Within HSE, Y3O (space group R-3c, rhombohedral) is found to have an electronic DOS in a window of about ±0.2 eV centered on the Fermi energy of 0.816 states/eV per atom.
Within GGA-PBEsol, NaLi2As (space group R3m, rhombohedral) is found to have an atomic volume of 20.6 Å³ per atom.
CuIr2Sn2 (space group C2/m, monoclinic) was studied in r²SCAN, where its theoretical band gap equals 0.00 eV.
WNbCSn (space group P-3m1, trigonal) was studied in HSE, where its theoretical band gap equals 0.00 eV.
Within evGW@r2SCAN, Hg2Mg4SeTe5 (space group P3m1, trigonal) (-1.6% uniaxial strain along [11-20]) is found to have a theoretical direct band gap of 0.812 eV.
Within optB86b-vdW, Al3GaSnAs2Se (space group Cm, monoclinic) (remark: doubtful: it includes the strain energy of another functional's geometry) is found to have a ΔH_f of -0.33 eV per atom.
Within GGA-PBEsol, NbSi2C3 (space group I-4m2, tetragonal) (remark: without LO-TO splitting) is found to have a top zone-centre optical mode of 777 cm-1.
Within HSE, CaRuN (space group P42/mmc, tetragonal) (remark: without LO-TO splitting) is found to have a top zone-centre optical mode of 710 cm-1.
Within MEAM (force field), Co2Fe3 (space group C2/m, monoclinic) (+1.2% biaxial strain in the (001) plane) (remark: without LO-TO splitting) is found to have a top zone-centre optical mode of 285 cm-1.
Cd2PbSTe2 (space group P3m1, trigonal) (on the lattice of Cd2HgSTe2) was studied in HISS, where its theoretical direct band gap equals 1.867 eV.
Within r2SCAN+SOC, VAu (space group P21/m, monoclinic) (remark: doubtful: it includes the strain energy of another functional's geometry) is found to have a ΔH_f of -0.03 eV per atom.
CsLaS2 (space group P63/mmc, hexagonal) was studied in rMS-RPBEl, where its theoretical direct band gap equals 3.079 eV.